Computed values

2H-AlN, Ge incorporated on the Al sublattice complexed with Be incorporated on the Al sublattice, charge +1, spin 1/2, about C1 symmetry, nucleus: Al with 4 N at 1.86 to 1.90 Å, 1.88 Å from the atom with the most spin
functional: r2SCAN on HSE06 geometries
quadrupole coupling eQVzz/h of ²⁷Al: -3.84 MHz
net spin on the atom (in its Voronoi cell): -0.002 electrons

SiO<sub>2</sub>/4H-SiC(1-100), interstitial H (charge -1; 1.2 Å into the amorphous SiO2 from the interface; nearest its centre are H at 0.0 Å, O at 1.0 Å and O at 1.5 Å) in a stack
functional: PBEsol on HSE06 geometries
remark: atoms' shifts narrowly missed their lab check; one small model of the interface; its carriers may lie in a trap of the stack's own; atoms move off their sites; the H stays a proton, with its electrons on the stack's own atoms
initial-state O 1s binding-energy shift caused by the defect (one atom 2.7 Å from the defect's centre): -0.58 eV
initial-state Si 2p binding-energy shift caused by the defect (one atom 2.8 Å from the defect's centre): -0.30 eV
initial-state C 1s binding-energy shift caused by the defect (one atom 2.9 Å from the defect's centre): -0.73 eV
initial-state O 1s binding-energy shift caused by the defect (one atom 3.0 Å from the defect's centre, the 3rd highest in value of 3 sorts there): -2.07 eV
initial-state O 1s binding-energy shift caused by the defect (one atom 3.0 Å from the defect's centre, the 2nd highest in value of 3 sorts there): -0.41 eV
initial-state O 1s binding-energy shift caused by the defect (one atom 3.0 Å from the defect's centre, the highest in value of 3 sorts there): -0.28 eV

amorphous Ga-Zn oxide (Ga:Zn = 1:2), O atom (bonded to 1 Ga and 2 Zn; 3.63 Å from the defect) at an O vacancy (charge 0; the missing O was bonded to 1 Ga and 2 Zn; nearest metals Zn at 1.3 Å, Ga at 1.6 Å, Zn at 2.2 Å, Zn at 3.4 Å and Ga at 3.4 Å)
functional: HSE06 on r2SCAN geometries
remark: such values missed their lab check; a learned potential made the glass
quadrupole coupling C_Q of ¹⁷O: 5.29 MHz

dissociation of adsorbed N2H4 into 2 adsorbed NH2 on Ru(0001) at a Cl precoverage of 5.9 nm⁻², surface cell area 1.02 nm²
functional: r2SCAN+rVV10//rev-vdW-DF2
remark: the same calculation in rev-vdW-DF2 missed its lab check on clean surfaces' barriers
activation barrier from the adsorbed reactant: 0.62 eV
reverse activation barrier from the separately adsorbed products: 1.72 eV
energy of the transition state less that on the clean surface, both relative to the gas: 0.10 eV

Ge (#227), N dopant at an Ge lattice site, 1/2⟨110⟩{001} Lomer edge dislocation,, Burgers vector 1/2⟨110⟩, line along ⟨110⟩, glide plane (001), core structure: 5/7 ring, one defect per 16.1 Å of line
functional: r²SCAN
remark: the crystal between the cell's cores is strongly sheared
distance from N to its nearest atom (in the bulk, charge +1): 2.13 Å
Löwdin charge of N (in the bulk, charge +1): -0.63 e

InGaZnO<sub>4</sub> (amorphous), Ga atom (with a share of the trapped electrons; neighbours O at 1.89 and 1.95 Å; H at 1.62 Å; nearest metal In at 2.61 Å; 1.59 Å from the defect) at an O vacancy with one H 2.6 Å away (charge -1; as H on metal; the missing O was bonded to 1 In, 1 Ga and 1 Zn; the metals nearest to the vacant site are In at 1.5 Å, Ga at 1.6 Å, Ga at 2.6 Å, Ga at 3.5 Å and Ga at 3.6 Å)
functional: r²SCAN
remark: such values missed their lab check; a learned potential made the glass; the structure isn't a minimum in HSE06; metals trap two of the electrons, and in HSE06 such forms are almost never as stable as charge +1
quadrupole coupling C_Q of ⁷¹Ga: -23.2 MHz
field-gradient asymmetry η: 0.81

Si0.5Ge0.5(100)-(2×1), with one H on each dimer atom, etch step (*Ge)(*Si)(*SiH)GeF + HF(g) → (*Ge)(*Si)GeF2 + *SiH2 (HF breaking the Ge-Si dimer bond), at the Ge that starts bonded to F at 1.77, Si at 2.40, Si at 2.46 and Ge at 2.44 Å, whose 2.46 Å bond breaks, 1.22 nm² cell
functional: HSE06-D3(BJ)//r2SCAN+rVV10
remark: not checked against measurements; one random arrangement of the alloy
adsorption energy before reaction (negative if bound): -0.49 eV
reaction energy (from the separated reactants to the product): -0.60 eV

NiSi (#62), Br hopping between interstitial positions, parallel to [010], the direction of highest diffusivity, in Br<sub>2</sub> gas at 1 bar, treated as a dilute solid solution with no compound phases, at equilibrium Br replaces one Si and pushes it off its site
functional: PBEsol + harmonic transition-state theory on rescaled r2SCAN geometries and vibrations
remark: not checked against measurements; the small cell strains the interstitial, raising its energy; the small cell strains the saddle, raising its energy; one saddle of the network is mostly a move of host atoms, with an assumed prefactor; reaching this path from the most stable site may cost more
log10 of the permeability in atoms/(m s) (100 °C): -80.4
log10 of the permeability in atoms/(m s) (400 °C): -36.8
log10 of the permeability in atoms/(m s) (800 °C): -16.6

reaction WBr5(g) + 5/2 CH3CH(CH3)OH(g) → W(s) + 5/2 CH3C(CH3)O(g) + 5 HBr(g)
functional: optB88-vdW//rev-vdW-DF2
remark: this method missed its lab check, putting depositions too far uphill
electronic reaction energy: 3.03 eV
reaction free energy with each gas at 1 bar (200 °C): -0.44 eV
reaction free energy with each gas at 1 bar (300 °C): -1.03 eV
reaction free energy with each gas at 1 bar (400 °C): -1.61 eV

Sc_Pt in PtSi(011) (Si-terminated, site depth 1.0 Å), shortest axis b, longest axis c, scandium relaxes out of the lattice site
functional: RPBE on rescaled rev-vdW-DF2 geometries
remark: the same calculation in rev-vdW-DF2 missed its lab check on pure metals
substitution energy (Sc taken from solid Sc, Pt returned to solid Pt): 0.10 eV
segregation energy (from the like site 4.0 Å deep, negative if this site is favored): -0.40 eV

the reaction CH3* → CH2* + H* on Rh(100)
functional: optB88-vdW//rev-vdW-DF2
remark: not checked against measurements
reaction energy (each species adsorbed separately): -0.08 eV

amorphous In-Zn oxide (In:Zn = 1:2), O atom (bonded to 1 In and 3 Zn; 3.78 Å from the defect) at an O vacancy (charge +2; the missing O was bonded to 4 Zn; nearest metals Zn at 2.0 Å, Zn at 2.1 Å, Zn at 2.3 Å, Zn at 2.5 Å and Zn at 3.5 Å)
functional: LAK on r2SCAN geometries
remark: such values missed their lab check; a learned potential made the glass; includes a lasting rearrangement of the glass
quadrupole coupling C_Q of ¹⁷O: -2.87 MHz